{"compound": "tetragonal InHfMg2", "space_group": "P4/mmm, tetragonal", "system": "neutral native indium interstitial, 32-atom cell, chemical potentials of the pure elements", "method": "r2SCAN meta-GGA", "remark": "doubtful", "formation energy [eV]": 2.12}
{"compound": "rhombohedral V3N2", "space_group": "R-3c, rhombohedral", "system": "neutral missing nitrogen atom, in the vanadium-rich limit, using a cell of 40 atoms", "method": "PET-OMat-S (machine-learned potential)", "formation energy [eV]": -0.23}
{"compound": "tetragonal Sn2HfSiO8", "space_group": "I-4m2, tetragonal", "system": "neutral missing tin atom (8-fold site), 48-atom cell, chemical potentials of the pure elements", "method": "GGA-PBEsol", "formation energy [eV]": 11.60}
{"compound": "Ge8S3Te5", "space_group": "Pm", "system": "neutral H interstitial, 32-atom cell, from the pure elements", "method": "DFT-LDA", "remark": "doubtful: it includes the strain energy of another functional's geometry", "formation energy [eV]": 0.81}
{"compound": "monoclinic ZrHf3N2", "space_group": "C2/m, monoclinic", "system": "neutral hydrogen at an interstitial site, 36-atom cell, chemical potentials of the pure elements", "method": "rev-vdW-DF2", "remark": "doubtful: it includes the strain energy of another functional's geometry", "formation energy [eV]": -1.13}
{"compound": "monoclinic CaBa3", "space_group": "C2/m, monoclinic", "system": "neutral calcium antisite on the barium site (site 1 of 3), in the barium-rich limit, using a cell of 32 atoms", "method": "HSE06 hybrid DFT", "remark": "doubtful: it includes the strain energy of another functional's geometry", "formation energy [eV]": -0.43}
{"compound": "hexagonal Bi2GaHf6", "space_group": "P-62m, hexagonal", "system": "neutral missing hafnium atom (11-fold site), 27-atom cell, chemical potentials of the pure elements", "method": "rev-vdW-DF2", "remark": "doubtful: it includes the strain energy of another functional's geometry", "formation energy [eV]": 1.94}
{"compound": "hexagonal SnCa3", "space_group": "P6_3/m, hexagonal", "system": "neutral missing calcium atom, in the calcium-rich limit, using a cell of 24 atoms", "method": "r2SCAN+D3(BJ)-ATM+SOC", "remark": "doubtful: it includes the strain energy of another functional's geometry", "formation energy [eV]": 0.65}
{"compound": "La3Pd2CuIn3", "space_group": "P31m", "system": "neutral In vacancy, 27-atom cell, from the pure elements", "method": "PET-OMAD-S (machine-learned potential)", "formation energy [eV]": 1.49}
{"compound": "trigonal AlCrF6", "space_group": "P-31c, trigonal", "system": "neutral missing fluorine atom, 48-atom cell, chemical potentials of the pure elements", "method": "r2SCAN+rVV10", "formation energy [eV]": 5.55}
{"compound": "trigonal Rh2Ru", "space_group": "P-3m1, trigonal", "system": "neutral hydrogen at an interstitial site, in the ruthenium-rich limit, using a cell of 27 atoms", "method": "MS2", "remark": "doubtful: it includes the strain energy of another functional's geometry", "formation energy [eV]": 0.23}
{"compound": "tetragonal AlNb14Ti", "space_group": "P4/mmm, tetragonal", "system": "neutral titanium antisite on the niobium site (site 2 of 5), 32-atom cell, chemical potentials of the pure elements", "method": "HSE06 hybrid DFT", "remark": "doubtful: it includes the strain energy of another functional's geometry", "formation energy [eV]": 0.25}
{"compound": "tetragonal PdSc2Mg2", "space_group": "I4/mmm, tetragonal", "system": "neutral palladium antisite on the scandium site, 25-atom cell, chemical potentials of the pure elements", "method": "GGA-PBEsol", "formation energy [eV]": -0.62}
{"compound": "ScTaFe4", "space_group": "F-43m", "system": "neutral Ta-on-Sc antisite, 24-atom cell, from the pure elements", "method": "r2SCAN+rVV10", "formation energy [eV]": 0.28}
{"compound": "rhombohedral Ge11Si", "space_group": "R3, rhombohedral", "system": "neutral missing germanium atom (site 3 of 7), in the silicon-rich limit, using a cell of 48 atoms", "method": "r2SCAN meta-GGA", "formation energy [eV]": 2.99}
{"compound": "tetragonal Zn2Pt9Hf", "space_group": "P4/mmm, tetragonal", "system": "neutral hafnium antisite on the zinc site, 24-atom cell, chemical potentials of the pure elements", "method": "r2SCAN+SOC", "remark": "doubtful: it includes the strain energy of another functional's geometry", "formation energy [eV]": -3.16}